amorphous InGaZnO<sub>4</sub>, Ga atom (bonded to 4 O; to 5 O without the defect; 2.06 Å from the defect) at an O vacancy (charge +2; the missing O was bonded to 1 In, 1 Ga and 2 Zn; nearest metals Zn at 1.9 Å, Ga at 2.1 Å, Zn at 2.5 Å, In at 3.0 Å and Ga at 3.1 Å) by HSE06 on r2SCAN geometries (remark: such values missed their lab check; a learned potential made the glass) -> ⁷¹Ga quadrupole coupling C_Q (eQV_zz/h) 33.3 MHz